crystal	space group	case	functional	remark	result
cubic boron arsenide	-	vacancy on B's site, q = -3, without phonon-carrier scattering	r2SCAN + T-matrix and Boltzmann transport	this method missed its lab check on dopants that give free carriers; a lower structure may have been missed; this charge state may not be the stable one	κ$_L$ at 300 K with 1 × 10¹⁷ defects/cm³ 1400 W m⁻¹ K⁻¹; lattice thermal conductivity κ$_L$ (300 K, 1e18 defects/cm³) 1080 W m⁻¹ K⁻¹; lattice heat conductivity for 1 × 10¹⁹ defects per cubic centimeter at 300 K 399 W m⁻¹ K⁻¹; phonon thermal conductivity at 300 K and a defect density of 1 × 10²⁰ cm⁻³ 113 W m⁻¹ K⁻¹; κ$_L$ at 300 K with 1 × 10²¹ defects/cm³ 41.0 W m⁻¹ K⁻¹
a-In–Ga–Zn–O with cation ratio In:Ga:Zn = 1:1:4	-	O atom (bonded to 1 Ga and 2 Zn; 3.25 Å from the defect) at an O vacancy (charge 0; the missing O was bonded to 1 In and 3 Zn; nearest metals Zn at 1.5 Å, Zn at 1.7 Å, In at 1.9 Å, Zn at 2.5 Å and Zn at 3.6 Å)	HSE06 on r2SCAN geometries	such values missed their lab check; a learned potential made the glass	¹⁷O C_Q 5.13 MHz
amorphous InGaZnO4 of low density (5.24 g/cm³)	-	O atom (bonded to 2 In, 1 Ga and 1 Zn; to 2 In and 1 Ga without the defect; 3.43 Å from the defect) at an O vacancy holding two H (charge +2; as one H on metal and a hydroxyl; the missing O was bonded to 2 Ga and 1 Zn; nearest metals Ga at 1.7 Å, Ga at 1.9 Å, In at 4.0 Å, Ga at 4.0 Å and Zn at 4.2 Å)	HSE06 on r2SCAN geometries	such values missed their lab check; a learned potential made the glass	¹⁷O C_Q -2.70 MHz
mono-Cl-terminated Si(100)-(2×1) (one Cl bonded to each dimer atom)	-	etch step (*Si)2(*SiCl)Si• + BCl3(g) → (*Si)2(*SiCl)SiCl + BCl2(g) (the dangling bond taking Cl from BCl3), cell area 1.18 nm²	r2SCAN+rVV10	not checked against measurements	E$_{ads}$ of the reactant prior to reaction (more negative = stronger binding) -0.30 eV; energy of the separated products relative to the separated reactants 0.85 eV; energy of the adsorbed product state with respect to the separated reactants 0.62 eV; product desorption energy 0.23 eV
α-cristobalite SiO$_2$(101) slab bearing 4.9 single silanols (≡Si-OH) per square nanometer of surface	-	band of the O-H stretch of hydrogen-bonded OH bonded to Si (one mode per cell) at the reacting site after the step O-HfCl3* + H2O → O-HfCl2(OH)* + HCl (earlier: HfCl4 binds at O-H and loses Cl as HCl), simulation cell of 1.6 nm²	PBEsol	not checked against measurements; the product may have lower forms	IR intensity per cell from the dynamic dipole normal to the surface 330 km/mol
orthorhombic disilicon dinitride oxide (Si$_2$ON$_2$)	Cmc2$_1$	substitutional boron impurity at the nitrogen site (B$_{N}$)	r2SCAN with HSE06 band edges	the host's gap may be too narrow	(0/-) charge transition level above the VBM 3.16 eV; (0/-) charge transition level below the CBM 3.46 eV; (-/2-) charge transition level above the VBM 5.20 eV; (-/2-) charge transition level below the CBM 1.42 eV
pyrite-type nickel diarsenide	Pa$\bar{3}$	r2SCAN-relaxed structure	LAK	-	average Fermi velocity 3.71 ×10⁵ m/s
amorphous Al2O3 with 7.2 OH per nm²	-	reaction OH* + MeSH → SMe* + H2O (MeSH = methanethiol), 1.11 nm² cell, gas at 10 Pa	transition-state theory on optB88-vdW//r2SCAN+rVV10	r2SCAN+rVV10 missed its lab check on sticking probabilities; no saddle was found; one patch of a glass that a learned potential made; the slab has a lower form	log10 of the reactive sticking probability at 250 °C -9.3